[ωB97X-D3(BJ)] the gas-phase reaction Hf(CH3O)(MeCp)2(CH3) + cyclo[OSiH2OSiH2OSiH2] → Hf(OSiH2OSiH2OSiH2CH3)(CH3O)(MeCp)2, second reactant: a molecular model of a siloxane ring of three Si; surface modeled: silica: partial charge on the product's hafnium atom (Hirshfeld scheme) = 0.63 e, Hirshfeld charge q(Si) at the product's reaction site = 0.42 e